First-principles data

monoclinic Ni1 O6 Pt1 Y2 in P2_1/c, No. 14 by r²SCAN+U -> theoretical direct gap E_g^dir 2.38 eV, theoretical E_g^SOC 2.18 eV
monoclinic Cs3 Na1 Se6 U2 in C2/m, No. 12 by HSE06 hybrid DFT -> theoretical direct gap E_g^dir 2.34 eV
AcVO3 in Imma by HSE06 hybrid DFT -> theoretical direct gap E_g^dir 2.70 eV, theoretical E_g^SOC 2.65 eV
cubic Rh2 Te4 Zn1 in Fd-3m, No. 227 by r²SCAN+rVV10 -> theoretical direct gap E_g^dir 0.49 eV, theoretical E_g^SOC 0.00 eV
monoclinic Be1 Ca1 O6 Si2 in C2/c, No. 15 by r2SCAN meta-GGA -> theoretical direct gap E_g^dir 5.69 eV
orthorhombic As1 Cu1 Mg1 in Pnma, No. 62 by HSE06 hybrid DFT -> theoretical direct gap E_g^dir 0.54 eV, theoretical E_g^SOC 0.41 eV, theoretical direct band gap with SOC 0.52 eV
trigonal B1 Ge1 O5 Pr1 in P3_1, No. 144 by HSE06 hybrid DFT (remark: 4f levels left out) -> theoretical direct gap E_g^dir 6.04 eV
trigonal Li3 Nb6 O11 in P-3m1, No. 164 by HSE06 hybrid DFT -> theoretical direct gap E_g^dir 0.20 eV
tetragonal strontium hydride iodide in P4/nmm, No. 129 by GW (G₀W₀@r²SCAN) -> theoretical direct gap E_g^dir 5.41 eV, renormalisation factor Z at the valence-band maximum 0.80, quasiparticle weight at the conduction band minimum 0.83, theoretical E_g^SOC 5.09 eV, theoretical direct band gap with SOC 5.27 eV
orthorhombic Bi2 Cs2 Li1 Lu1 in Ibam, No. 72 by HSE06 hybrid DFT -> theoretical direct gap E_g^dir 1.67 eV, theoretical E_g^SOC 1.25 eV, theoretical direct band gap with SOC 1.50 eV
monoclinic C12H8N2O4S in C2/c, No. 15 by HSE06 hybrid DFT -> theoretical direct gap E_g^dir 2.62 eV, theoretical E_g^SOC 2.62 eV
monoclinic Ag2 C2 O6 Zn1 in C2/m, No. 12 by HSE06 hybrid DFT -> theoretical direct gap E_g^dir 3.55 eV, theoretical E_g^SOC 3.10 eV